## yttrium aluminum silicide (YAlSi3) in #74
PBEsol results
formation energy: -0.3 eV/atom

## CaSiH in Cmcm
r2SCAN+rVV10 results
width of the clear window above the lowest plasmon: 0.68 eV
width of the hyperbolic range of photon energy: 0.36 eV
chroma C*: 17
lightness L*: 52
redness a*: -3
yellowness b*: -17